formula  space group  system  functional  remark  result
ScYS3  R3c  -  DFT-r2SCAN  -  ΔH_f -2.31 eV/atom
Cd2Zn5S7  R3m  -  DFT-PBEsol  without LO-TO splitting  highest optical phonon frequency at Γ 343 1/cm
Cd3Al2O6  I4/mmm  at 6 GPa  DFT-HSE06  doubtful: the result may have an error that comes from the set-up or the analysis  average distance from the Cd site to its first coordination shell 2.326 Å
Ba2CuO3  Immm  uniaxially strained by +0.5% along [001]  PET-MAD-S 1.6 (machine-learned potential)  -  softest optical mode frequency at q = 0 (negative if unstable) 92.71 1/cm
Ti5S2Se6Te2  P3m1  (0001)-plane biaxial strain: +2%  DFT-HSE06  -  calculated band gap 0.00 eV
CuSn2As3  Cc  -  DFT-PBEsol  -  average volume per atom 25.3 Å³ per atom
Sr2NbO4  I4/mmm  at p = 10 GPa  DFT-r2SCAN  -  D(E) averaged from about 0.2 eV below to about 0.2 eV above E_F 0.378 states/eV per atom
Al4NPBi2  Pm  -  DFT-r2SCAN  -  mass density 5.365 g/cc; average distance from each atom to its closest neighbor 2.239 Å; unit cell dimension a 6.471 Å; unit-cell edge length b 3.880 Å; cell length c 7.038 Å; β (conventional cell) 90.41 °
Al3BP3Sb  P3m1  at p = 4 GPa  DFT-PBEsol  without LO-TO splitting  highest optical phonon frequency at Γ 548 1/cm
MoAs2  C2/m  started as C2  DFT-r2SCAN  -  ΔH_f -0.28 eV/atom
SrCa2N2  P-3m1  -  DFT-r2SCAN  -  average volume per atom 18.5 Å³ per atom
ordered InAs0.2Sb0.8  R3m  keeping the Ga5AsSb4 lattice  DFT-PBEsol  without LO-TO splitting  highest optical phonon frequency at Γ 255 1/cm